Calculated properties

Formula; System; Theory; Remark; Adsorption energy (negative if bound) [eV]
dicobalt hexacarbonyl tert-butylacetylene adsorbed on dried amorphous SiO2, with strained, exposed Si and 1.4 free OH per nm²; molecular adsorption, coverage 0.69 nm⁻²; HSE06-D3//r2SCAN+rVV10; "the same calculation in r2SCAN+rVV10 missed its lab check; one small patch, and a learned potential made the glass; the surface is metastable, as it has a lower form"; -0.92